First-principles data

SrPtZnGa2 in I-4m2; r²SCAN; energy of formation -0.63 eV/atom
trigonal KPuTiO6 in P-31c; r2SCAN+U; energy of formation -2.56 eV/atom
orthorhombic K2HfTeSe2 in Cmcm; r2SCAN+rVV10; energy of formation -1.44 eV/atom
monoclinic Sb4O5Cl2 in P2_1/c; r2SCAN+rVV10; energy of formation -1.41 eV/atom; vs observed: formation enthalpy -354.5 kcal/mol, or -1.398 eV/atom (298 K)
tetragonal Au2PdSn in I-4m2; r²SCAN; energy of formation -0.17 eV/atom
monoclinic Mn2FeO4 in C2/m; r2SCAN+U; energy of formation -1.91 eV/atom
Ba6BiSb2Br3 in C2/m; r2SCAN+rVV10; energy of formation -1.76 eV/atom
NbCo2Pd in P4/mmm; r²SCAN; energy of formation -0.08 eV/atom
monoclinic HfTi3Rh6 in P2_1/m; r²SCAN; energy of formation -0.85 eV/atom
triclinic CsRbCo2Br8 in P-1; r2SCAN+U+rVV10; energy of formation -0.93 eV/atom
YTa6C3S6 in C2/m; r²SCAN; energy of formation -1.23 eV/atom
monoclinic CaLa3Y2Se6 in C2/m; r2SCAN+rVV10; energy of formation -2.19 eV/atom
La3Pt4Si4 in Immm; r²SCAN; energy of formation -1.20 eV/atom
LaY9Si8 in P21; r²SCAN; energy of formation -0.84 eV/atom
cubic LiScIrSb in F-43m; r²SCAN; energy of formation -0.88 eV/atom
Zr2CuSb3 in P-4m2; r²SCAN; energy of formation -0.53 eV/atom